Simulation summary

## amorphous InGaZnO4, reaction Zn-O + CH3OH → Zn-OCH3 + H-O of one molecule with one Zn-O bond, at the bond with the lowest transition state found
rev-vdW-DF2 on r²SCAN+rVV10 geometries results
remark: barely checked against measurements; a learned potential made the glass; probably about 0.2 eV too low, to judge by coupled cluster on molecules; the search is unsure in glasses with a metal; the molecule may have easier ways to react; a higher saddle may lie on the way; includes the molecule's move from another atom, where it may react more easily
activation barrier (from the molecule's lowest state beside the bond): 0.02 eV

## Si$_{0.5}$Ge$_{0.5}$(100)-(2×1) with one Cl per dimer atom, etch step H(g) → H (on the site's own Si), with the surface's Si-Ge parted (the first reaction of H• near the Si-Ge back bond of (*Ge)(*GeCl)(*Si)SiCl), 1.22 nm² cell
RPBE//r²SCAN+rVV10 results
remark: r2SCAN+rVV10 missed its lab check on barriers; another bond may react more easily; one random arrangement of the alloy; semilocal DFT tends to lower or remove radicals' barriers; the saddle may be that of another motion
activation barrier (from the adsorbed state): 0.05 eV
transition-state energy (relative to the separated reactants): 0.14 eV
reverse barrier: 1.15 eV
overall barrier (largest rise from any state to a later one): 0.14 eV

## α-quartz SiO2(10-10) with 7.6 vicinal silanols per nm², etch step (*O)3Si(OH) + H2O(g) → (*O)2Si(OH)2 + *OH (H2O breaking the Si-O back bond), 1.31 nm² cell
rev-vdW-DF2//r²SCAN+rVV10 results
remark: r2SCAN+rVV10 missed its lab check on barriers
activation barrier (from the adsorbed state): 1.98 eV
transition-state energy (relative to the separated reactants): 1.37 eV
reverse barrier: 1.24 eV

## hydroxylated α-Al$_{2}$O$_{3}$(0001), with 15.3 bridging OH per nm², reaction O-H* + Sn(tBu)(NMe2)3 → O-Sn(tBu)(NMe2)2* + HNMe2 (first ligand exchange), 1.37 nm² cell
RPBE//r²SCAN+rVV10 results
remark: r2SCAN+rVV10 missed its lab check on barriers; a lower path may exist
activation barrier (from the adsorbed state): 1.38 eV
transition-state energy (relative to the separated reactants): 2.19 eV
reverse barrier (from the adsorbed products): 0.01 eV

## NH$_{2}$/NH-terminated β-Si$_{3}$N$_{4}$(0001) (6.0 and 6.0 nm⁻², respectively), reaction N-SiMe(NMe2)2* + NH3 → N-SiMe(NH2)(NMe2)* + HNMe2 (co-reactant's ligand exchange; following N-H* + SiMe(NMe2)3 → N-SiMe(NMe2)2* + HNMe2; the grafted Si is bonded to one NH of the surface), 1.50 nm² cell
rev-vdW-DF2//r²SCAN+rVV10 results
remark: r2SCAN+rVV10 missed its lab check on barriers
activation barrier (from the adsorbed state): 1.61 eV
transition-state energy (relative to the separated reactants): 1.20 eV
reverse barrier (from the adsorbed products): 1.50 eV

## clean GaAs(110), etch step *GaF + F2(g) → *GaF-F + F (on 1 As), where F is shared with Ga (F2 splitting its F-F bond; once the site has reacted with 1 F2), 1.35 nm² cell
HSE06-D3(BJ)//r²SCAN+rVV10 results
remark: not checked against measurements; a barrierless path may exist; a higher saddle may lie on the way; a lower path may exist; the molecule first splits at other atoms; the saddle covers only a later part of the step
activation barrier (from the start of the path): 0.44 eV
transition-state energy (relative to the separated reactants): -5.20 eV

## fluorinated rutile TiO$_{2}$(110) surface with 5.2 terminal and 5.2 bridging F atoms per nm², etch step *TiF + HF(g) → *TiF-F + H (on 1 O) (HF splitting its H-F bond), 1.15 nm² cell
RPBE//r²SCAN+rVV10 results
remark: not checked against measurements; sensitive to the slab's thickness; the surface is metastable, as it has a lower form
activation barrier (from the adsorbed state): 1.19 eV
transition-state energy (relative to the separated reactants): 1.23 eV
reverse barrier: 0.26 eV
overall barrier (largest rise from any state to a later one): 1.23 eV

## clean InSb(110) surface, reaction GaCl3(g) → GaCl2* + Cl* (dissociative adsorption; GaCl2 goes to the Sb atom and Cl to the In atom) at two bonded surface atoms (bare In and bare Sb), 1.80 nm² cell
HSE06-D3(BJ)//r²SCAN+rVV10 results
remark: r2SCAN+rVV10 missed its lab check on barriers
activation barrier (from the adsorbed state): 0.84 eV
transition-state energy (relative to the separated reactants): -1.42 eV
reverse barrier: 0.44 eV

## pristine wurtzite ZnO(10-10), ligand transfer O* + PF5 → O-PF4* + F*, which hands F to a top Zn atom (originally bonded to 3 O), 1.34 nm² cell
r²SCAN+rVV10 results
remark: not checked against measurements
activation barrier (from the adsorbed state): 0.45 eV
transition-state energy (relative to the separated reactants): -1.57 eV
reverse barrier: 0.35 eV

## (100) HfF$_{4}$, ligand transfer F* + Al(CH3)3 → CH3* + AlF(CH3)2, which hands CH3 to a top Hf atom (originally bonded to 6 F; already with 1 CH3 in place of as many F), 1.52 nm² cell
r²SCAN+rVV10 results
remark: this method missed its lab check on barriers; a higher saddle may lie on the way; a lower path may exist; the saddle may be that of another motion
activation barrier (from the adsorbed state): 0.56 eV
transition-state energy (relative to the separated reactants): -0.64 eV
reverse barrier (from the adsorbed products): 0.77 eV

## bare ZnS(110) of the F4̄3m zinc-blende polymorph, etch step *ZnCl + HCl(g) → *ZnCl-Cl + H (on 1 S) (HCl splitting its H-Cl bond; once the site has reacted with 1 HCl), 1.22 nm² cell
ωB97M-V//r²SCAN+rVV10 results
remark: not checked against measurements; a barrierless path may exist; a higher saddle may lie on the way; the saddle covers only a later part of the step
activation barrier (from the adsorbed state): 0.42 eV
transition-state energy (relative to the separated reactants): -0.13 eV

## GaP(110) slab, otherwise clean, reaction H2(g) + CH3* → H* + CH4(g) (exchange with a surface group; the molecule's H atom bonds to the surface group's C atom, and the rest of the molecule stays on the surface) at a surface Ga atom, a neighbouring P bears H, 1.25 nm² cell
rev-vdW-DF2//r²SCAN+rVV10 results
remark: not checked against measurements; a state may be no true minimum
activation barrier (from the adsorbed state): 1.30 eV
overall barrier (largest rise from any state to a later one, desorption included): 1.30 eV